{"compound": "Cu3NbS3Se", "space_group": "R3m", "method": "HSE06", "calculated VBM–CBM gap [eV]": 2.56}
{"compound": "Hf3PtS4Te4", "space_group": "P2/m", "method": "v2-sregTM", "calculated VBM–CBM gap [eV]": 0.00}
{"compound": "Ti3Si4C7", "space_group": "R3m", "method": "SOGGA", "calculated VBM–CBM gap [eV]": 0.77}
{"compound": "Hf4Zr4Mo3WIr4", "space_group": "P-43m", "system": "+3% biaxial strain in the (001) plane, other dimensions held", "method": "HSE06", "calculated VBM–CBM gap [eV]": 0.00}